DFT results

Compound & System & Method & Remark & Isotropic hyperfine coupling a$_{iso}$(¹H) [MHz] & Smallest-magnitude principal value of the ¹H hyperfine tensor [MHz] & Intermediate-magnitude principal value of the ¹H hyperfine tensor [MHz] & ¹H hyperfine interaction along the principal axis of strongest coupling [MHz] \\
\hline
gallium zinc oxide (amorphous, 1 Ga per 2 Zn) & H atom (neighbours Ga at 1.60 Å (which has 3 O); nearest O at 2.73 and 2.73 Å) at an O vacancy holding one H (charge 0; as H on metal; the missing O was bonded to 3 Ga; nearest metals Ga at 1.7 Å, Ga at 1.9 Å, Ga at 2.3 Å, Zn at 3.4 Å and Zn at 3.7 Å) & r2SCAN & not checked against measurements; a learned potential made the glass; it may ionize in a larger cell; this form is never the stable one in HSE06 & 94 & 89.0 & 90.0 & 104 \\